DFT results

## calcium carbide(001) surface (Cmcm), 9.5 Å thick film
LDA results
density of states within about 0.2 eV of the Fermi energy: 0.106 states/eV per atom

## Ti, (0001) film, about 12 Å thick, with Ta for the outermost Ti
WC results
density of states within about 0.2 eV of the Fermi energy: 1.622 states/eV per atom

## CsCl-type CoFe(110) surface, 11.9 Å thick film
PW91 results
density of states within about 0.2 eV of the Fermi energy: 0.665 states/eV per atom
spin polarization ratio near the Fermi energy: -51.79 %
largest local magnetic moment (spin contribution): 2.854 μ_B

## Si2CGe(11-20) surface (P3m1), 10.4 Å thick film
PW91 results
density of states within about 0.2 eV of the Fermi energy: 0.177 states/eV per atom

## palladium(II) selenide (P6_3/mmc)
MS2 results
density of states within about 0.2 eV of the Fermi energy: 0.475 states/eV per atom
Fermi-surface average of v_F: 4.532 10⁵ m/s

## ordered InAlSe1.5Te1.5 (Pm), sheet, 1-layer-thick film
PBE+D3(BJ) results
density of states within about 0.2 eV of the Fermi energy: 0.085 states/eV per atom

## WSi2, (0001) film, about 9 Å thick, with As for the outermost Si
PBE results
density of states within about 0.2 eV of the Fermi energy: 0.628 states/eV per atom

## Co2Al5 (C2/m), (001) surface, 11.9 Å film
PBE results
density of states within about 0.2 eV of the Fermi energy: 0.484 states/eV per atom

## IrRh5(100) surface (C2/m), 19.9 Å thick film
RPBE results
density of states within about 0.2 eV of the Fermi energy: 1.433 states/eV per atom

## VTiSi2 (Cmmm), (010) surface, 4.2 Å film
LDA results
density of states within about 0.2 eV of the Fermi energy: 0.849 states/eV per atom

## tetragonal zirconium trialuminide(100) surface, 6.0 Å thick film
PBEsol results
density of states within about 0.2 eV of the Fermi energy: 0.709 states/eV per atom

## Sr2Pt2Cd(100) surface (Immm), 6.8 Å thick film
LDA results
density of states within about 0.2 eV of the Fermi energy: 0.367 states/eV per atom

## MoPtNi(100) surface (Imm2), 5.4 Å thick film
LDA results
density of states within about 0.2 eV of the Fermi energy: 0.777 states/eV per atom

## In2GaNSb2 (I-4m2)
PBEsol results
density of states within about 0.2 eV of the Fermi energy: 0.337 states/eV per atom

## rock-salt cerium monosulfide
WC results
remark: doubtful
density of states within about 0.2 eV of the Fermi energy: 1.730 states/eV per atom

## ordered Hf0.5Ti0.5N(110) surface (P4/mmm), 8.8 Å thick film
PBEsol results
density of states within about 0.2 eV of the Fermi energy: 0.502 states/eV per atom

## La2Ni2In(100) surface (P4/mbm), 11.3 Å thick film
PBEsol results
density of states within about 0.2 eV of the Fermi energy: 0.778 states/eV per atom

## η-AuSn4 (Ccce)
PBE results
density of states within about 0.2 eV of the Fermi energy: 0.454 states/eV per atom

## TiSiGe(110) surface (F222), 6.3 Å thick film
optB88-vdW results
density of states within about 0.2 eV of the Fermi energy: 0.493 states/eV per atom

## TiRuO4 (Cmmm), (010) surface, 6.7 Å film
r2SCAN results
density of states within about 0.2 eV of the Fermi energy: 0.062 states/eV per atom
spin polarization ratio near the Fermi energy: -93.63 %
largest local magnetic moment (spin contribution): 1.004 μ_B

## rock-salt lutetium monosulfide (Fm-3m)
PBE results
density of states within about 0.2 eV of the Fermi energy: 0.411 states/eV per atom
Fermi-surface average of v_F: 9.421 10⁵ m/s

## PtCu2 (Immm)
RPBE results
density of states within about 0.2 eV of the Fermi energy: 0.412 states/eV per atom
Fermi-surface average of v_F: 6.443 10⁵ m/s

## MnP-type platinum monogermanide(100) surface, 11.6 Å thick film
PBE results
density of states within about 0.2 eV of the Fermi energy: 0.349 states/eV per atom

## HfTaC2(11-20) surface (R-3m), 4.8 Å thick film
PBE results
density of states within about 0.2 eV of the Fermi energy: 0.504 states/eV per atom

## AuGaAl, (110) film, about 11 Å thick, with In for the outermost Al
WC results
density of states within about 0.2 eV of the Fermi energy: 0.329 states/eV per atom

## GeSiCSn (P3m1)
r2SCAN results
density of states within about 0.2 eV of the Fermi energy: 0.040 states/eV per atom

## LiAg3Pd2H4(010) surface (Amm2), 6.9 Å thick film
PBE results
density of states within about 0.2 eV of the Fermi energy: 0.154 states/eV per atom

## HfNiSi2(100) surface (Pmn2_1), 7.7 Å thick film
PBEsol results
density of states within about 0.2 eV of the Fermi energy: 0.404 states/eV per atom

## RuCoSi2, (001) film, ca. 9 Å thick, outermost ruthenium exchanged for platinum
PBE results
density of states within about 0.2 eV of the Fermi energy: 0.656 states/eV per atom

## LaRh2As2(100) surface (P4/nmm), 6.5 Å thick film
WC results
density of states within about 0.2 eV of the Fermi energy: 0.726 states/eV per atom

## FeCo2Si6 (P-3m1)
WC results
density of states within about 0.2 eV of the Fermi energy: 0.522 states/eV per atom

## Mo3CrN4(11-20) surface (P-6m2), 7.0 Å thick film
r2SCAN results
remark: doubtful
density of states within about 0.2 eV of the Fermi energy: 0.480 states/eV per atom